Calculated properties

- the reaction cyclo[CH(SiCl3)CHCHCHCH]* → (Cp)* + SiCl3* on Ni-terminated δ-Ni2Si(100) (axes b < a < c): r2SCAN+rVV10//rev-vdW-DF2 (remark: not checked against measurements) Δ_rE for separately adsorbed species -0.73 eV
- amorphous Al2O3 with 7.2 OH per nm², reaction SiH4 → SiH3* + H*, 1.11 nm² cell: HSE06-D3(BJ)//r2SCAN+rVV10 (remark: not checked against measurements; one patch of a glass that a learned potential made; the slab has a lower form) reaction energy from the separated reactants to the adsorbed products, with the surface annealed 0.11 eV